DFT results

DFT (r2SCAN) run on Sr2Cu2CoO2S2 (space group I4/mmm) finished: total magnetic moment per atom = 0.00 μB per atom
DFT (r2SCAN) run on Ba3Sr6Mg (space group P21/m) finished: total magnetic moment per atom = 0.00 μB per atom
DFT (r2SCAN) run on Fe5Co3 (space group Im-3m) finished: total magnetic moment per atom = 2.38 μB per atom
DFT (r2SCAN) run on Gd3AgO6 (space group P-1) finished: total magnetic moment per atom = 0.00 μB per atom
DFT (r2SCAN) run on Pb4EuSb3O13 (space group Cm) finished: total magnetic moment per atom = 0.29 μB per atom
DFT (r2SCAN) run on Li2PdNpO6 (space group R3) finished: total magnetic moment per atom = 0.10 μB per atom
r2SCAN+rVV10 run on Rb2FeSe3 (space group Cmcm) finished: total magnetic moment per atom = 0.00 μB per atom
DFT (r2SCAN) run on WCr2Ni9 (space group P4/mmm) finished: total magnetic moment per atom = 0.52 μB per atom